Simulation summary

DFT (LDA) gives orthorhombic SrAu2SnS4 [I222, orthorhombic] a mean electron mass of 0.41 m_e.

r2SCAN+D4 gives trigonal BaBePH [P3m1, trigonal] a mean electron mass of 0.92 m_e.